Calculated properties

| Formula | Space group | System | Method | Remark | Result |
|---|---|---|---|---|---|
| ordered Hf0.5Zr0.5O2 | Pc | Al–Y complex (Al_Hf–Y_Zr), ferroelectric orthorhombic phase with alternating (001) planes of Hf and Zr, q = -2 | DFT-r2SCAN | such values missed their lab check | initial-state O 1s core-level binding energy shift relative to the pristine crystal for an atom 1.1 Å from the defect center -0.83 eV; initial-state O 1s core-level binding energy shift relative to the pristine crystal for an atom 1.8 Å from the defect center -0.40 eV; initial-state O 1s core-level binding energy shift relative to the pristine crystal for an atom 2.4 Å from the defect center -0.65 eV; initial-state O 1s core-level binding energy shift relative to the pristine crystal for an atom 2.7 Å from the defect center -0.50 eV; initial-state O 1s core-level binding energy shift relative to the pristine crystal for an atom 2.8 Å from the defect center -0.57 eV; initial-state O 1s core-level binding energy shift relative to the pristine crystal for an atom 3.0 Å from the defect center -0.43 eV |
| baddeleyite (zirconium(IV) oxide) | - | N–Ta complex (N_O–Ta_Zr), O site (4 × Zr, 2.15–2.27 Å), q = 0 | DFT-r2SCAN | such values missed their lab check | average initial-state O 1s core-level shift (CLS, binding-energy scale) from pristine bulk for 2 atoms in the shell 2.2 Å from the defect center, lower in value of the shell's 2 environments 0.09 eV; initial-state O 1s core-level binding energy shift relative to the pristine crystal for an atom 2.2 Å from the defect center (higher value of 2 inequivalent site types at that distance) 0.23 eV; initial-state O 1s core-level binding energy shift relative to the pristine crystal for an atom 2.6 Å from the defect center 0.33 eV; initial-state O 1s core-level binding energy shift relative to the pristine crystal for an atom 2.7 Å from the defect center 0.19 eV; initial-state O 1s core-level binding energy shift relative to the pristine crystal for an atom 3.1 Å from the defect center 0.05 eV; initial-state O 1s core-level binding energy shift relative to the pristine crystal for an atom 3.2 Å from the defect center -0.01 eV |
| baddeleyite-type hafnium(IV) oxide | - | Ca–vacancy complex (Ca_Hf–V_O), O site (3 × Hf, 2.04–2.14 Å), q = 0 | DFT-r2SCAN | such values missed their lab check | O 1s BE shift vs. defect-free bulk in the initial-state approximation (single atom 3.1 Å from the defect centre, 2nd highest in value of 3 environments at this distance) 0.27 eV; O 1s binding energy shift from the defect-free crystal in the initial-state approximation, for one atom 3.1 Å from the defect centre (highest value of 3 site types at this distance) 0.59 eV; initial-state chemical shift of the O 1s binding energy with respect to the defect-free host, averaged over 2 atoms located 3.2 Å from the center of the defect -0.48 eV; initial-state O 1s core-level binding energy shift relative to the pristine crystal for an atom 3.3 Å from the defect center 0.05 eV; initial-state O 1s core-level binding energy shift relative to the pristine crystal for an atom 4.1 Å from the defect center 0.06 eV; initial-state O 1s core-level binding energy shift relative to the pristine crystal for an atom 5.1 Å from the defect center 0.53 eV |